With harmonic transition-state theory on RPBE//rev-vdW-DF2, we obtain for the Co(CO)$_{3}$(NO)* → Co(CO)$_{2}$(NO)* + CO* step on a mixed Co/Si-terminated CoSi(100) slab carrying 3.4 co-adsorbed CO per nm² beforehand (1.17 nm² of surface per periodic cell) (remark: no saddle, as the path falls straight to the products; may be too fast, as any rise to the separated fragments isn't counted; further bonds break past the saddle) a log10 of the reaction probability per collision from the gas (300 °C, if the layer doesn't block it) of -8.4.

With DD-PBE0 on HSE06 geometries, we obtain for a substitutional Mg impurity at the Hf site next to a substitutional Ta impurity at the Hf site in HfO$_{2}$ (hafnium oxide) (Pca2$_{1}$, orthorhombic) (charge -2, spin 1/2, about C1 symmetry, nucleus: O with 3 Hf at 2.11 to 2.20 Å and 1 Ta at 2.24 Å, 2.24 Å from the atom with the most spin) (remark: the electron may be partly the host's own) an isotropic ¹⁷O hyperfine coupling a of -0.28 MHz, an axial ¹⁷O hyperfine coupling b (A∥ = a + 2b) of -3.96 MHz, a quadrupole coupling eQVzz/h of ¹⁷O of -0.84 MHz and a net spin on the atom (in its Voronoi cell) of 0.041 electrons.

With TASK on r2SCAN+rVV10 geometries, we obtain for a shorted capacitor of wurtzite Al0.67Sc0.33N (0001) between Ti-ended TiN(111) electrodes (8 cation planes thick, ordered alloy with zigzag chains of the rarer cation, rock-salt TiN strained to fit the film, abrupt single-domain model, with Sc in place of all the outermost cations at its top interface, at the top electrode) (remark: the same calculation in r2SCAN+rVV10 missed its lab check; the electrode is strained by up to 5.6%; carriers spilled into the film in r2SCAN+rVV10, so barriers and fields reflect a pinned band edge, not the interface; includes any change in the interface's bonding) a change in the electron barrier on polarization switching (pointing away from the electrode minus toward it) of -2.43 eV.

With HSE06, we obtain for N on O's site with added H near the interface of amorphous SiO2 on amorphous InGaZnO4 (1.3 Å into the amorphous SiO2 from interface 1) (remark: one site in one model) a net spin moment (charge state 0) of 0.00 μB.

Calculations on helium trapped by the silicon vacancy in TiSi$_{2}$ (titanium silicide) (Cmcm, orthorhombic) (lowest of the inequivalent Si sites, He coordinated by 6 Ti and 6 Si, vacancy formation included, He from He gas, removed Si referenced to the pure element) with r2SCAN+rVV10 on rescaled r2SCAN geometries (remark: not checked against measurements) yield a solution energy (without zero-point energy) of 2.50 eV and a solution energy (with zero-point energy from r2SCAN) of 2.58 eV.

Calculations on B at the Σ17 (530)[001] symmetrical tilt grain boundary in body-centred cubic W (W substitutional site, 0.6 Å off the boundary plane, 1 solute/0.88 nm²) with r2SCAN (remark: this method missed its lab check; the solute relaxes over 1 Å off that site) yield a segregation energy from an interstitial site in bulk W (negative if bound) of -2.21 eV.

Calculations on a substitutional Pt impurity at the Sn site in cassiterite (SnO$_{2}$) (charge +1, spin 1/2, about D2h symmetry, nucleus: Sn with 6 O at 2.06 to 2.08 Å, 3.2 Å from the atom with the most spin, mean of 2 alike) with HSE06 (remark: the isotropic part lacks core polarization) yield an isotropic ¹¹⁹Sn hyperfine coupling a of 24.3 MHz and an axial ¹¹⁹Sn hyperfine coupling b (A∥ = a + 2b) of 0.34 MHz.

Calculations on monoclinic (P21/c) HfO2 with Ce on 6.25% of the cation sites (clamped to the polar phase's (001) plane at +1% biaxial strain, in its own lowest orientation, one quasi-random Hf30Ce2O64 cell) with PBEsol (remark: not checked against measurements) yield an energy relative to the polar Pca21 film of -43.4 meV per formula unit.

With HSE06, we obtain for a substitutional B impurity at the C site next to a substitutional Ga impurity at the Si site in 4H-SiC (4H polytype, charge -1, spin 1/2, on the hexagonal site of Si and the quasi-cubic site of C, about Cs symmetry, nucleus: C with 4 Si at 1.88 to 1.90 Å, 2.99 Å from the atom with the most spin) a principal ¹³C hyperfine value (smallest in size) of 9.68 MHz, a principal ¹³C hyperfine value (middle in size) of 9.95 MHz, a principal ¹³C hyperfine value (largest in size) of 20.6 MHz and a core-polarization part of the isotropic ¹³C hyperfine coupling of -3.67 MHz.

With HSE06 on r2SCAN geometries, we obtain for lead-doped In$_{2}$O$_{3}$ (Ia-3) containing 9.5×10²⁰ cm⁻³ of substitutional Pb_In (3.12% of that sublattice) (periodically repeated neutral dopants, site with 6 O neighbors and point symmetry 2, r2SCAN lattice constants of the pristine host, no SOC) (remark: not checked against measurements; another form is close in energy, and other methods may prefer it; its carriers are neither clearly free nor bound) a shift of the valence band edge on doping (aligned at the host's cores) of -0.016 eV, a spectral weight kept by the valence band edge of 99 % and a share of the valence band edge on Pb of 0.4 %.

Calculations on an ordered monolayer of the thiol C4H10S (R-SH → RS* + ½ H2, R = butyl) on adsorbate-free θ-phase TaN(0001) with Ta as the top layer with BEEF-vdW on rev-vdW-DF2 geometries (remark: not checked against measurements; the uncoated surface has a lower, rebuilt form; a small difference, which magnifies errors) yield a reaction energy per added molecule (on going from 3.84 to 4.48 per nm², negative if favourable) of -2.6 eV and a reaction energy per added molecule (on going from 4.48 to 5.38 per nm², negative if favourable) of -1.1 eV.

With transition-state theory on r2SCAN+rVV10, we obtain for the reaction Ge-Ge + H2S → Ge-SH + H-Ge of one molecule with one Ge-Ge bond in GeSe with an amorphous structure (at a representative 2.6 Å bond whose attacked Ge binds 3 Se and 1 Ge and whose leaving Ge binds 2 Se and 1 Ge at 94° and 103° to the bond) (remark: not checked against measurements; a learned potential made the glass; other bonds change too; may be several orders of magnitude too high; includes the molecule's move from another atom, where it may react more easily; the attacked bond doesn't fully break; no tunnelling or back reaction) a log10 of the rate constant in s⁻¹ (once the molecule is beside the bond, 25 °C) of -4.4.

Calculations on the reaction Mo((CH3)3CN)2(N(CH3)2)2* → Mo((CH3)3CN)2(N(CH3)2)* + N(CH3)2* on Si-terminated tetragonal MoSi2(112) precovered with 4.8 Cl per nm² (1.65 nm² of surface per periodic cell) with rev-vdW-DF2 (remark: the surface itself rearranges; the layer rearranges into a higher form than its reference, and a lower one may exist) yield a Mo-N distance in the transition state (breaking bond) of 3.45 Å, a magnitude of the transition state's imaginary frequency (rigid slab) of 150 cm-1, a net Bader charge on the adsorbate in the transition state of -0.96 e and a zero-point correction to the forward barrier of -0.03 eV.

With PBEsol, we obtain for ZrB$_{2}$ (zirconium boride) (P6/mmm, hexagonal) (AlB$_{2}$-type phase, stretched in the [0001] direction under uniaxial stress conditions) a true tensile stress (at 15% tensile strain) of 42.9 GPa, a true tensile stress (at 17.5% tensile strain) of 47.0 GPa, a true tensile stress (at 20% tensile strain) of 50.5 GPa, a true tensile stress (at 22.5% tensile strain) of 53.4 GPa, a true tensile stress (at 25% tensile strain) of 55.5 GPa and a true tensile stress (at 27.5% tensile strain) of 56.9 GPa.

With r2SCAN with HSE06 band edges, we obtain for Er on B's site in zinc-blende BP (F-43m) (remark: not converged with the cell's size; 4f levels left out) a transition level above valence band (+1/0) of 0.41 eV and a transition level below conduction band (+1/0) of 1.55 eV.

Calculations on an extra N atom in amorphous Ti37Al27C36 (mean over cells, no tunneling) with r2SCAN + harmonic transition-state theory (remark: not checked against measurements; the glass itself settled at a site, which makes this unsure; a cell of the glass isn't fully settled; the settled glass's own saddles weren't calculated, which makes the barrier unsure; a most stable site has a host atom moved to another place, and a lower one may have been missed; for H in metallic glasses such barriers are mostly above the measured ones; a learned potential made the glass; may be off by several orders of magnitude) yield a log10 of the diffusivity in m²/s (25 °C) of -37.2, a log10 of the diffusivity in m²/s (100 °C) of -31.0 and a log10 of the diffusivity in m²/s (400 °C) of -20.1.

With r2SCAN, we obtain for brittle cleavage on a (100) plane containing an interstitial fluorine layer in Mo (Im-3m, cubic) (2.52 F atoms/nm² (1 per 4 primitive surface cells), charge-neutral supercell, cleaved between atomic layers 1.58 Å apart) (remark: r2SCAN probably overstates the clean faces' magnetism) a largest atomic magnetic moment (at a rigid opening of 2.2 Å) of 0.62 μB and a largest atomic magnetic moment (rigidly separated, far apart) of 0.72 μB.

With r2SCAN + T-matrix and Boltzmann transport, we obtain for Ni on Si's site in diamond cubic Si (Fd-3m) (charge -1, 1 unpaired electron, no free-carrier scattering) (remark: this method missed its lab check on dopants that give free carriers; leaves out scattering by the defect's spin or reorientation; rough, as its electronic state depends on the k-points; sensitive to a small gap between the defect's levels) a lattice thermal conductivity at 300 K (1e17 defects/cm³) of 163 W/(m K), a lattice thermal conductivity at 300 K (1e18 defects/cm³) of 149 W/(m K), a lattice thermal conductivity at 300 K (1e19 defects/cm³) of 107 W/(m K) and a lattice thermal conductivity at 300 K (1e20 defects/cm³) of 44.7 W/(m K).

Calculations on a substitutional Zr impurity at the Y site next to an O interstitial in bixbyite Y$_{2}$O$_{3}$ (charge state 0, total spin 1/2, Y site with CN = 6 (avg. Y–O 2.28 Å), point group ≈ C1) with DD-PBE0 on HSE06 geometries (remark: this charge is never the stable one) yield a net spin on all the O atoms of 1.01 electrons, a net spin on all the Y atoms of 0.00 electrons and a net spin on all the Zr atoms of -0.02 electrons.

With r2SCAN, we obtain for I-doped SnO$_{2}$ (P42/mnm, 1.04% of O sites substituted, 5.7×10²⁰ cm⁻³) (neutral dopant superlattice, lattice fixed at the undoped r2SCAN value, C$_{s}$ site, without SOC) (remark: not checked against measurements; another form is close in energy, and other methods may prefer it) a Fermi level above the conduction band edge (undoped host with as many electrons in rigid bands) of 0.899 eV and a density of states at the Fermi level (undoped host with as many electrons in rigid bands) of 1.2e+21 per eV per cm³.

Calculations on the gas-phase ion-pair formation e⁻ + CoCp(CO)(py) → CoCp(py)⁻ + CO⁺ + e⁻ (py: pyridine) with B2GP-PLYP-D3(BJ)//ωB97X-D3(BJ) (remark: not checked against measurements; the double hybrid and the other functionals disagree; a ground state's spin is unsure; spin-contaminated) yield a thermochemical threshold energy at 0 K of 13.95 eV.

With HSE06, we obtain for a substitutional Nb impurity at the Zr site next to a substitutional Sc impurity at the Zr site in monoclinic ZrO$_{2}$ (P2$_{1}$/c, monoclinic) (global-minimum configuration found for each charge state) (remark: the supercell may bias an open shell's anisotropy; not checked against measurements) a lowest principal value of the elastic dipole (positive if it expands the crystal) (charge -1, Fermi level at the valence band top) of -5.5 eV, a middle principal value of the elastic dipole (positive if it expands the crystal) (charge -1, Fermi level at the valence band top) of -4.4 eV and a highest principal value of the elastic dipole (positive if it expands the crystal) (charge -1, Fermi level at the valence band top) of -0.2 eV.

Calculations on Hf(CH$_{2}$)(ads) on HfSi(210) (Si-term., b < c < a) with optB88-vdW//rev-vdW-DF2 (remark: the same calculation in rev-vdW-DF2 missed its lab check) yield a formation energy (against Hf(s), CH4(g) and H2(g)) of 1.64 eV.

Calculations on a substitutional Ir impurity at the Si site in quartz (SiO$_{2}$) (P3$_{2}$21, trigonal) (charge -2, spin 1/2, about C1 symmetry, nucleus: Ir with 4 O at 1.98 to 2.05 Å, part of the defect and with the most spin) with PBEsol on HSE06 geometries (remark: transition-metal guests' couplings missed their lab check; much of the isotropic part may be the PAW potential's error; the PAW potential made test molecules' isotropic parts too large; the orbital term is left out, and may be large; the isotropic part lacks core polarization) yield an isotropic ¹⁹³Ir hyperfine coupling a of -40.1 MHz.

Calculations on a substitutional Pb impurity at the Zn site in wurtzite ZnO (net magnetization 1 μB (q = +1), 0 μB (q = 0)) with r2SCAN (remark: such energies were too low in their lab check) yield a vertical emission energy if radiative (electron capture at charge +1) of 0.08 eV and a vertical photoionization energy (hole release from charge +1) of 1.18 eV.

Calculations on Al substituting for Ta in a stack of amorphous SiO$_{2}$ sandwiched between TaN(001) electrodes, with 4.0 nm⁻² of excess O (distance to the outermost electrode plane 2.1 Å, interface 1, neighbours: 5 N, 1 O, sheet density 8.0×10¹³ cm⁻²) with PBEsol (remark: one site in one model; the defect moves or rebonds away from this site; includes another atom's leaving its site; another form of the defect shifts it differently; only its sign was checked against measurements) yield a shift of the electron barrier (positive if the effective work function rises) of -1.23 eV.

With r2SCAN, we obtain for an O atom (bonded to 2 Ga and 1 Zn; 2.96 Å from the defect) at an O vacancy with one H 3.7 Å away (charge -1; as H on metal; the missing O was bonded to 1 Ga and 3 Zn; the metals nearest to the vacant site are Ga at 1.3 Å, Ga at 1.7 Å, Zn at 2.3 Å, Zn at 3.3 Å and Zn at 3.4 Å) in amorphous indium gallium zinc oxide with an atomic ratio of In:Ga:Zn = 1:3:6 (remark: not checked against measurements; a learned potential made the glass; metals trap two of the electrons, and in HSE06 such forms are almost never as stable as charge +1; without the cell's charged background, about 0.2 eV higher per unit of positive charge; with the core hole its sign may differ) an initial-state O 1s binding-energy shift (relative to its element's mean in the defect-free film) of -0.39 eV and an initial-state O 1s binding-energy shift (relative to the same atom without the defect) of -0.30 eV.

Calculations on an O atom (neighbours Ga at 1.88 Å (which has 4 O), Ga at 1.91 Å (4 O), Zn at 1.93 Å (3 O); 2.98 Å from the defect) at an O vacancy (charge +2; the missing O was bonded to 2 Ga and 1 Zn; nearest metals Zn at 2.6 Å, Zn at 3.0 Å, Ga at 3.1 Å, Ga at 3.2 Å and Ga at 3.6 Å) in amorphous Ga-Zn oxide (Ga:Zn = 2:1) with HSE06 ΔSCF on r2SCAN geometries (remark: not checked against measurements; a learned potential made the glass; without the cell's charged background, about 0.2 eV higher per unit of positive charge) yield a core-level O 1s binding-energy shift (relative to its element's mean in the defect-free film) of 0.92 eV.

Calculations on a substitutional Ga impurity at the Al site next to a vacancy on the Al sublattice in 2H-AlN (net magnetization 3 μB (q = 0), 2 μB (q = -1)) with HISS (remark: this method missed its lab check) yield a transition level above valence band (0/-1) of 2.42 eV and a transition level below conduction band (0/-1) of 4.20 eV.

Calculations on a substitutional Ga impurity at the P site in zinc-blende InP (charge 0, spin 1, about C3v symmetry, nucleus: In with 1 Ga at 2.54 Å and 3 P at 2.57 Å, 2.54 Å from the atom with the most spin) with PBEsol on HSE06 geometries (remark: the ground state is unsure) yield a net spin on the atom (in its Voronoi cell) of 0.007 electrons.

With r2SCAN-D4/SMD//B3LYP-D4, we obtain for rupture of the silicon–oxygen bond of the low-k organosilicate model compound Si(CH$_{3}$)(OH)$_{2}$-OSiH$_{3}$ by HF in an aqueous medium (associative alternative to the lowest reaction path identified, at 1 M etchant with 6 more explicit waters) (remark: this method missed its lab check) a Gibbs energy barrier at 25 °C (largest rise from the reactants or any minimum reached first) of 54.6 kJ/mol.

Calculations on a Mo atom (bonded to 2 O at 2.06 to 2.09 Å and 9 Mo at 2.64 to 3.48 Å; bonded to the added O; in the electrode's outer plane) at interstitial O (1.5 Å outside the electrode's outer plane) in a stack of Mo(110)/monoclinic HfO$_{2}$(010)/Mo(110) with an excess of 5.6 O atoms nm⁻² with PBEsol ΔSCF on r2SCAN geometries (remark: atoms' shifts narrowly missed their lab check; one small model of the interface) yield a core-level Mo 3d5/2 binding energy (from the Fermi level, calibrated to one measured line) of 228.32 eV, a core-level Mo 3d binding-energy shift (relative to the mean line inside the electrode without the defect) of 0.14 eV, an initial-state part of the Mo 3d shift (relative to the mean line inside the electrode without the defect) of 0.30 eV and a final-state (screening) part of the Mo 3d shift (relative to the mean line inside the electrode without the defect) of -0.16 eV.